{"compound": "Ti3Pb", "space_group": "P6_3/mmc", "method": "GAM", "remark": "without LO-TO splitting", "top optical phonon [cm⁻¹]": 272}
{"compound": "Cd2Be4S5Se", "space_group": "R3m", "method": "DFT (r2SCAN)", "mean electron mass [electron masses]": 0.39}
{"compound": "BiSeCl", "space_group": "P6_3mc", "system": "using the BiSeBr cell parameters", "method": "optB86b-vdW", "calculated smallest direct gap [eV]": 1.400}
{"compound": "Pd2AgAu", "space_group": "P2/m", "method": "DFT (LDA)", "remark": "doubtful: it includes the strain energy of another functional's geometry", "energy of mixing from PdAg and PdAu in the R-3m structure [meV/atom]": -14.92}
{"compound": "GePdNi2Si2", "space_group": "P4mm", "method": "WC", "energy of formation [eV per atom]": -0.34}
{"compound": "K2Mg2PAs", "space_group": "P4mm", "method": "LAK", "volume [Å³ per atom]": 25.7}
{"compound": "NiAu4Cu", "space_group": "P4/mmm", "method": "DFT (PBEsol)", "remark": "without LO-TO splitting", "top optical phonon [cm⁻¹]": 221}
{"compound": "HfPtNiGa", "space_group": "P-6m2", "method": "DFT (PBEsol)", "elastic constant C33 [GPa]": 319.7, "elastic constant C44 [GPa]": 65.56, "Poisson's ratio (Hill average)": 0.334, "longitudinal speed of sound in a polycrystal [km/s]": 4.552, "transverse speed of sound in a polycrystal [km/s]": 2.271, "elastic Debye temperature [K]": 304.5}
{"compound": "Cs2ThCl4Br2", "space_group": "C2/m", "method": "DFT (r2SCAN)", "volume [Å³ per atom]": 36.2}
{"compound": "MgCd2Zn3Te6", "space_group": "P3m1", "method": "DFT (PBEsol)", "bulk modulus [GPa]": 44}
{"compound": "Mg3CdHg2Se2Te4", "space_group": "P1", "method": "PET-OMat-S (machine-learned potential)", "volume [Å³ per atom]": 33.0}
{"compound": "Sb3Se2", "space_group": "I4/mmm", "method": "hybrid DFT (HSE06)", "remark": "doubtful: it includes the strain energy of another functional's geometry", "energy of formation [eV per atom]": 0.25}
{"compound": "Sc3Pd2Al3Si", "space_group": "P-62m", "method": "DFT (PBEsol)", "density of states within about 0.2 eV of the Fermi level [states/eV per atom]": 0.430, "shear modulus (Hill average) [GPa]": 59.19, "Young's modulus (Hill average) [GPa]": 150.6, "elastic constant C11 [GPa]": 195.7, "elastic constant C12 [GPa]": 68.60, "elastic constant C13 [GPa]": 81.00}
{"compound": "ScAgCr2O8", "space_group": "I-4m2", "system": "at 5 GPa", "method": "hybrid DFT (HSE06)", "calculated smallest direct gap [eV]": 1.806}
{"compound": "YFe2GeSi", "space_group": "I4mm", "method": "hybrid DFT (HSE06)", "remark": "doubtful", "energy of formation [eV per atom]": -0.26}
{"compound": "MnCoPtNi", "space_group": "Pmmm", "system": "+1.5% biaxial (001) strain at constant perpendicular cell length", "method": "r2SCAN+rVV10", "density of states within about 0.2 eV of the Fermi level [states/eV per atom]": 0.506, "mean Fermi velocity [10⁵ m/s]": 5.148, "spin polarisation near the Fermi level [%]": -33.47, "largest spin moment on one atom [μB]": 3.907}